First-principles data

monoclinic Mg2Nb2O7 (C2/m) by DFT (PBEsol) (remark: without LO-TO splitting) -> highest phonon wavenumber at q = 0 (without LO–TO splitting) 914 1/cm
AuCu3-type uranium trialuminide, uniaxial [001] strain of +2.25%, laterally clamped by r2SCAN meta-GGA (remark: not the ground state; doubtful; without LO-TO splitting) -> highest phonon wavenumber at q = 0 (without LO–TO splitting) 263 1/cm
cubic LiLuNiSi (F-43m) by B3LYP (remark: without LO-TO splitting) -> highest phonon wavenumber at q = 0 (without LO–TO splitting) 388 1/cm
tetragonal FeNi3Pt4 (I4/mmm) by SevenNet-l3i5 (machine-learned potential) (remark: without LO-TO splitting) -> highest phonon wavenumber at q = 0 (without LO–TO splitting) 259 1/cm
trigonal ordered RbCdP0.5As0.5 (P3m1) by DFT (PBEsol) (remark: without LO-TO splitting) -> highest phonon wavenumber at q = 0 (without LO–TO splitting) 238 1/cm
Co2Pt3 (C2/m) by EAM (force field) (remark: without LO-TO splitting) -> highest phonon wavenumber at q = 0 (without LO–TO splitting) 220 1/cm
monoclinic C6H14O5 (C2), at 6 gigapascals by HSE06+D3(BJ) (remark: without LO-TO splitting) -> highest phonon wavenumber at q = 0 (without LO–TO splitting) 3382 1/cm
hexagonal CaPdSb (P63/mmc) by PET-OMat-S (machine-learned potential) (remark: without LO-TO splitting) -> highest phonon wavenumber at q = 0 (without LO–TO splitting) 193 1/cm
cubic Ti6Al2O (Fm-3m) by SevenNet-0 (machine-learned potential) (remark: without LO-TO splitting) -> highest phonon wavenumber at q = 0 (without LO–TO splitting) 390 1/cm
triclinic C26H10N4 (P-1), at 4 gigapascals by r²SCAN+D3(BJ) (remark: without LO-TO splitting) -> highest phonon wavenumber at q = 0 (without LO–TO splitting) 3244 1/cm
Ca2CrO3Cl (P4/nmm) by DFT-LDA (remark: without LO-TO splitting) -> highest phonon wavenumber at q = 0 (without LO–TO splitting) 732 1/cm
orthorhombic Mg2HgSnSe4 (Pmm2) by r2SCAN meta-GGA (remark: without LO-TO splitting) -> highest phonon wavenumber at q = 0 (without LO–TO splitting) 220 1/cm